Calculated properties

[rigid-ion Morse (force field)] fluorite-type SnO2: ΔE relative to Fd-3m = -204.7 meV per atom
[r2SCAN meta-GGA] Hf2 In1 Sc4 Tl1 (P4/mmm, No. 123): electronic density of states near the Fermi level (within about 0.4 eV) = 0.947 states/eV per atom
[PET-MAD-S 1.6 (machine-learned potential)] Cu2 Pb1 S4 Zn1 (Ama2, No. 40): average volume per atom = 20.5 Å^3/atom
[optPBE-vdW] H4 Si1 (I-43m, No. 217): computed energy band gap = 6.96 eV
[r2SCAN meta-GGA] Bi4 S2 Se1 Te3 (Imm2, No. 44): average volume per atom = 31.1 Å^3/atom
[TPSS] Au1 Cs1 S2 (Cmcm, No. 63): average volume per atom = 39.4 Å^3/atom
[r2SCAN meta-GGA] Np1 Sn3 (P4/mmm, No. 123): net spin moment = 0.00 μB/atom
[MS-PBEl] SnReSSe3 (Pm) (remark: doubtful: it includes the strain energy of another functional's geometry): E_form = -0.09 eV per atom